Computed values

formula, space group, method, result
ordered Mg0.5Cd0.5Se, No. 115, r2SCAN+rVV10, lattice thermal conductivity in its best direction at 300 K by the Boltzmann equation in r2SCAN 7.21 W/(m K); rise in the lattice thermal conductivity in r2SCAN with dispersion forces at 300 K with one isotope of each element 3.17 %
InSb3Se6, No. 11, AMSET (on HSE06's bands), mobility of electrons in the photodiode 122.7 cm²/(V s); mobility of holes in the photodiode 39.2 cm²/(V s)
MgDy2Si2, No. 127, r2SCAN with the coupling to phonons, "Sommerfeld coefficient γ in r2SCAN, with any correction for spin-orbit coupling 4.11 mJ/(mol K²)"
Hf3B4, Immm, DFT-r2SCAN, root-mean-square Fermi velocity 6.02 10⁵ m/s; plasma frequency along a 5.65 eV; plasma frequency along b 3.77 eV; plasma frequency along c 3.31 eV
RbAuTe, P63/mmc, DFT-r2SCAN, transmittance of daylight through a film 10 nm thick 67 %; plasmonic quality −ε1/ε2 at 633 nm 0.00; reflectance at 633 nm 22 %; contrast of the reflectance between polarisations at 633 nm 12 points
V4SrO10, No. 2, r2SCAN+U, bulk modulus 100 GPa
Mn2TlSe4, No. 10, Boltzmann equation in r2SCAN, "share of the lattice thermal conductivity that is tunnelling between modes at 300 K by the Boltzmann equation in r2SCAN 12.26 %; mean width of the phonons, as a share of their frequency, at 300 K by the Boltzmann equation in r2SCAN 4.72 %"
CrMn5O8, No. 12, DFT-r2SCAN, magnetic moment 0.07 μB per atom
CdMgGe2P4, No. 82, DFT-HSE06, computed least direct gap 2.19 eV; computed band gap with spin-orbit coupling 2.18 eV; density 3.79 g/cm³; energy above competing phases -1 meV/atom
FeLaGe3 (100) surface, No. 107, DFT-r2SCAN, work function 3.74 eV
Bi2Sn2Te5, P-3m1, HSE06+D3, mean lattice thermal conductivity with one isotope of each element at 300 K by the Boltzmann equation in HSE06 1.99 W/(m K); rise in the lattice thermal conductivity in HSE06 at 300 K with one isotope of each element 0.7 %
TaMo7, C2/m, DFT-r2SCAN, formation energy -0.07 eV per atom